First-principles data

Compound	System	Method	Remark	Surface-normal component of the infrared intensity per cell [km/mol]
amorphous SiO2 surface with 4.1 OH groups per nm²	band of the umbrella of SiH3 bonded to O (one mode per cell) at the reacting site after the step O-H* + SiH3(NiPr2) → O-SiH3* + HNiPr2, computational cell 1.5 nm² in area	rev-vdW-DF2	not checked against measurements; one small patch, and a learned potential made the glass; the product may have lower forms	2.6
hydroxylated (-111) surface of monoclinic HfO2 with 2.3 terminal OH/nm² and 2.3 bridging OH/nm²	band of the O-H stretch of hydrogen-bonded OH bonded to two Hf (one mode per cell) at the reacting site before the step Mo(CO)6 → Mo(CO)5* + CO, computational cell 1.3 nm² in area	rev-vdW-DF2	not checked against measurements	37
otherwise H-covered Si(110)	band of the antisymmetric Si-H stretch of SiH2 bonded to C and Si (one mode per cell) at the reacting site before the step SiH2CH3* → SiH* + CH4(g) (at two bonded surface atoms (Si-SiH2CH3 and Si-H)), 1.3 nm² cell	DFT-PBEsol	not checked against measurements	0.0
clean Si0.25Ge0.75(001)-2×1	band of the symmetric Ge-H stretch of GeH3 bonded to Si (one mode per cell) at the reacting site after the step GeH4(g) → GeH3* + H* (at the two atoms of one dimer (bare Si and bare Si)), computational cell 2.5 nm² in area	r2SCAN+rVV10	not checked against measurements; this method's intensities are noisy on Si and Ge, and weak ones by twofold or more; the product may have lower forms	14
hydroxylated alpha-Al2O3 (0001) carrying 15.3 × 10¹⁴ bridging OH/cm²	band of the Mo-O stretch of O bonded to Al and Mo (mixed with the bend of OH bonded to two Al; one mode per cell) at the reacting site after the step O-H* + MoCl5 → O-MoCl4* + HCl, computational cell 1.4 nm² in area	rev-vdW-DF2	not checked against measurements; the product may have lower forms	110
germanium (100)-(2×1) surface with one OH group and one hydrogen atom per dimer and the groups lined up on one side of the row	band of the bend of GeH bonded to three Ge (the lower in wavenumber of 2 such; one mode per cell) at the reacting site after the step O-H* + Hf(NMe2)4 → O-Hf(NMe2)3* + HNMe2, computational cell 1.3 nm² in area	rev-vdW-DF2	not checked against measurements; the product may have lower forms	0.0
bare AlN(10-10)	band of the Mo-O stretch of O bonded to Mo (one mode per cell) at the reacting site after the step MoO2Cl2 → MoO2Cl* + Cl*, computational cell 0.9 nm² in area	rev-vdW-DF2	not checked against measurements; the product may have lower forms	0.8
hydroxylated MgO(111), with 13.1 bridging OH per nm²	band of the bend of OH bonded to three Mg and Mo (the higher in wavenumber of 2 such; one mode per cell) at the reacting site after the step O-H* + MoO2Cl2 → O-MoO2Cl* + HCl, computational cell 0.9 nm² in area	rev-vdW-DF2	not checked against measurements; the product may have lower forms	100
bare Ru(0001) surface	band of the antisymmetric N-H stretch of NH2 bonded to two Ru (one mode per cell) at the reacting site after the step NH3 → NH2* + H* (NH3 dissociates at a bond to H), computational cell 1.0 nm² in area	DFT-PBEsol	not checked against measurements; the product may have lower forms	0.1
(0001) surface of β-Si3N4 bearing 6.0 NH2 and 6.0 NH per square nanometer	band of the scissor of NH2 bonded to Si (9 modes per cell), computational cell 1.5 nm² in area	DFT-PBEsol	not checked against measurements	280